Within DFT-PBE, rhombohedral BaCo2AsPO8 [R3] ((0001)-plane biaxial strain: -2%) is found to have a largest local spin magnetic moment μ_spin of 2.579 μ_B, an E(ε) − E(0) of 5.648 meV/atom and a mean in-plane stress σ_∥ (positive = tensile) of -3.425 GPa. Within DFT-PBEsol, a sheet of NbWS2Se2 (+0.75% biaxial strain in its plane) (remark: doubtful) is found to have a workfunction of 5.37 eV. FePtCo6 [P4/mmm] was studied in DFT-PBEsol, where its magnetization M equals 1.60 Bohr magnetons per atom. Within DFT-PBE, WCoGe [P-62m] (spins alternating (0001) planes) is found to have a calculated density of 12.87 g/cm^3 and a ⟨d_NN⟩ of 2.423 angstrom. orthorhombic HfTi3O8 [Imm2] was studied in DFT-PBE, where its E_form equals -3.15 eV per atom. trigonal MgZn5Se6 [P3m1] was studied in HSE06@PBE, where its calculated minimum direct band gap equals 2.620 eV. Within vdW-DF-C09, trigonal SnCl3 [P-31m] is found to have a calculated band-gap energy of 0.00 eV. hexagonal Co3Ge2 [P-6m2] was studied in DFT-r2SCAN (remark: doubtful), where its average volume per atom equals 12.8 Å³/atom. tetragonal HfZr3O8 [P-4m2] ((001)-plane biaxial strain: -0.8%) was studied in DFT-PBE, where its harmonic mean of the directional hole effective masses equals 1.255 m_e, its E(ε) − E(0) equals 2.647 meV/atom and its mean in-plane stress σ_∥ (positive = tensile) equals -4.436 GPa. ZrCoGe2Si2 [R3m] was studied in MACE-MPA-0 (machine-learned potential), where its K_0 equals 116 GPa. Experiment gives HgTe (F-43m) a density of 8.17 g/cm³. wurtzite HgTe [P63mc] (started as wurtzite) was studied in DFT-PBEsol, where its cell parameter a equals 4.602 angstrom, its c-axis lattice parameter equals 7.552 angstrom, its calculated density equals 7.867 g/cm^3, its ⟨d_NN⟩ equals 2.821 angstrom and its shortest distance between mercury and a neighbouring atom equals 2.821 angstrom. Within DFT (LDA), Pb2GeSi [R3m] (on the lattice of Sn2GeSi) is found to have an electronic density of states near the Fermi level (within about 0.2 eV) of 0.589 states/eV per atom and a mean magnitude of the group velocity on the Fermi surface of 7.153 10⁵ m/s. Within DFT-PBEsol, monoclinic W3MoSi8 [C2/m] (uniaxial strain ε = +1.5% along [010]) is found to have a calculated band-gap energy of 0.00 eV. Within MACE-MPA-0 (machine-learned potential), cubic RbPbBr3 [Pm-3m] (at 2 GPa) is found to have an average volume per atom of 39.5 Å³/atom. monoclinic In3Al2BAs6 [Cm] was studied in SevenNet-0 (machine-learned potential), where its lowest optical phonon frequency at Γ (imaginary shown as negative) equals 36.09 cm^-1. Within GW (G0W0@PBE), Al4TeSeS2 [P3m1] (+1% biaxial strain in the (0001) plane) is found to have a calculated minimum direct band gap of 2.333 eV.